Calculated properties

We ran r2SCAN+rVV10 on a KI(100)/SiO2(001) [I-42d] junction and found that its work of separation (WoS) is 1.01 J/m2, its smallest cross-interface atomic separation is 2.57 Å and its interfacial dipole shift is -2.40 eV.